Simulation summary

interstitial H in amorphous Sn-Zn-O with an Sn/Zn atomic ratio of 1/2
functional: r²SCAN + transition-state theory
remark: a learned potential made the glass; the activation energy is too high, to judge by measurements on In-Ga-Zn oxides
σ(Ea) of the defect diffusivity across samples, q = +1, T = 100–400 °C: 0.05 eV